Computed values

ZrPtSi2 [Pmn21], (100) surface, 6.1 Å film; rev-vdW-DF2; density of states within about 0.2 eV of the Fermi energy 0.499 states/eV per atom
SiTiN2 [R-3m], (11-20) facet, film thickness 4.2 Å; PBE; density of states within about 0.2 eV of the Fermi energy 0.527 states/eV per atom